## w-AlN, substitutional Re impurity at the Al site, charge +2, spin 1, about C3v symmetry, nucleus: Al with 4 N at 1.86 to 1.95 Å, 3.19 Å from the atom with the most spin, mean of 6 alike
r²SCAN on HSE06 geometries results
²⁷Al nuclear quadrupole coupling constant (NQCC): 7.60 MHz
integrated spin magnetization in the atom's Voronoi volume: 0.011 electrons